DFT-HSE06 gives Ni3FeSn2(PO4)6 (space group R3) a computed band gap in one spin channel of 3.72 eV.
DFT-r2SCAN gives Sr₃Pd₂Ag₉ (space group Immm) an interband part of Im ε(ω) at a photon energy of 0.5 eV of 47, an interband part of Im ε(ω) at a photon energy of 0.75 eV of 37, an interband part of Im ε(ω) at a photon energy of 1 eV of 33, an interband part of Im ε(ω) at a photon energy of 1.25 eV of 20, an interband part of Im ε(ω) at a photon energy of 1.5 eV of 12 and an interband part of Im ε(ω) at a photon energy of 2 eV of 7.2.